r²SCAN ΔSCF on r²SCAN+rVV10 geometries predicts that a surface Ge atom (bonded to 3 Ge, and to Cl of the adsorbate; 0.5 Å below the adsorbate-free surface's top heavy atom) beside the adsorbed product of the step SiCl3* → SiCl2* + Cl* (earlier: Si2Cl6 dissociates at its bond to SiCl3; SiCl3 = trichlorosilyl) on adsorbate-free Ge(100) with buckled Ge-Ge dimers in a p(2×2) arrangement (coverage 0.78 per nm²) (remark: its lab check passed, but had no case like this; a 3p hole stands in for the 3d one; the product may have lower forms) has a Ge 3d5/2 binding energy (referenced to the vacuum level of the adsorbate-free surface, calibrated to one measured line) of 34.28 eV, a ΔEB(Ge 3d5/2) relative to the substrate line of 0.48 eV, a ΔBE_initial(Ge 3d5/2) vs. substrate peak of 0.29 eV and a final-state relaxation term in BE(Ge 3d5/2) − BE(substrate Ge 3d5/2) of 0.19 eV.
PBEsol ΔSCF on r²SCAN+rVV10 geometries predicts that a surface Ge atom (bonded to H and 2 Ge, and to F of the adsorbate; 1.4 Å below the adsorbate-free surface's top heavy atom) beside reacted XeF2 (split into Xe (with no bond to the surface), F (on Ge) and F (on Si)) on Si0.5Ge0.5(100) surface with OH bound to the Si atom and H to the Ge atom of each dimer, on alternating sides of the row (coverage 0.82 per nm²) (remark: its lab check passed, but had no case like this; one random arrangement of the alloy; a 3p hole stands in for the 3d one; other products may be lower) has a Ge 3d5/2 binding energy (referenced to the vacuum level of the adsorbate-free surface, calibrated to one measured line) of 34.42 eV and a ΔEB(Ge 3d5/2) relative to the substrate line of 1.05 eV.